r²SCAN ΔSCF gives Be on Ga's site next to a vacancy of As in zinc-blende GaAs (space group F-43m) (charge 0, atom: As with 1 Be at 2.21 Å and 3 Ga at 2.45 to 2.46 Å, 2.2 Å from the defect) (remark: such values missed their lab check; one k-point can split like atoms by about 0.3 eV) a core-level As 3d binding-energy shift (relative to the perfect crystal) of -0.17 eV, an initial-state part of the As 3d shift (relative to the perfect crystal) of -0.25 eV and a final-state (screening) part of the As 3d shift (relative to the perfect crystal) of 0.08 eV.

HSE06 ΔSCF on r²SCAN geometries gives a Bi_B center in zinc blende boron arsenide (charge +2, atom: As with 3 B at 2.05 Å and 1 Bi at 2.51 Å, 2.5 Å from the defect) (remark: such values missed their lab check; one k-point can split like atoms by about 0.3 eV) a core-level As 3d binding-energy shift (relative to the perfect crystal) of 1.22 eV.

r²SCAN ΔSCF gives As_Ge-Ga_Ge in rutile germanium dioxide (space group P4_2/mnm, No. 136) (charge 0, atom: As with 6 O at 1.80 to 1.87 Å, part of the defect) (remark: such values missed their lab check) a core-level As 3d binding-energy shift (relative to As on Ge's site at charge +1) of -0.45 eV, an initial-state part of the As 3d shift (relative to As on Ge's site at charge +1) of -0.46 eV and a final-state (screening) part of the As 3d shift (relative to As on Ge's site at charge +1) of 0.01 eV.